DFT results

(Mg, W):HfO$_{2}$, antipolar orthorhombic Pbca, Mg/(all cations) = 6.25%, W/(all cations) = 6.25%, zero pressure, one Hf$_{28}$Mg$_{2}$W$_{2}$O$_{64}$ SQS by r²SCAN+rVV10 => effective coordination number of Mg 6.4, average bond length of Mg 2.163 Å, effective coordination number of Hf 6.7, average bond length of Hf 2.128 Å, effective coordination number of W 6.6, average bond length of W 1.981 Å
(Mg, Zr) co-doped layered hexagonal Al$_{0.75}$Sc$_{0.25}$N with 4.17% Mg and 4.17% Zr on the cation sites, layers held flat, zero pressure, one Al$_{32}$Sc$_{12}$Zr$_{2}$Mg$_{2}$N$_{48}$ SQS by r²SCAN+rVV10 => effective coordination number of Mg 4.7, average bond length of Mg 2.112 Å, effective coordination number of N 4.5, average bond length of N 2.010 Å
tetragonal HfO$_{2}$ in P42/nmc with Mg at 3.12% of the cation sites, compensating O vacancies at 1.56% and non-compensating O vacancies at 1.56% of the O sites, zero pressure, one Hf$_{31}$MgO$_{62}$ SQS by r²SCAN+rVV10 (remark: the tetragonal cell is distorted, and is tetragonal only on average) => effective coordination number of Mg 5.0, average bond length of Mg 2.072 Å, effective coordination number of Hf 6.5, average bond length of Hf 2.132 Å, effective coordination number of O 3.3, average bond length of O 2.131 Å